Calculated properties

With detailed balance with unit sticking on rev-vdW-DF2, we obtain for Al(N(CH3)2)2(iPr-amd) adsorbed on Al/Cu-terminated θ-CuAl2(101) (iPr-amd: N,N'-diisopropylacetamidinate) (remark: this method missed its lab check on binding energies) a log10 of the desorption rate constant in s⁻¹ (200 °C) of 2.4, a log10 of the desorption rate constant in s⁻¹ (300 °C) of 5.8 and a log10 of the desorption rate constant in s⁻¹ (400 °C) of 8.2.
Calculations on adsorbed [Rh(acac)(CO)<sub>2</sub>] on the (100) surface of rhodium (acac: acetylacetonate) with detailed balance with unit sticking on r²SCAN+rVV10//rev-vdW-DF2 (remark: the same calculation in rev-vdW-DF2 missed its lab check on binding energies) yield a log10 of the desorption rate constant in s⁻¹ (200 °C) of -32.2, a log10 of the desorption rate constant in s⁻¹ (300 °C) of -23.1 and a log10 of the desorption rate constant in s⁻¹ (400 °C) of -16.7.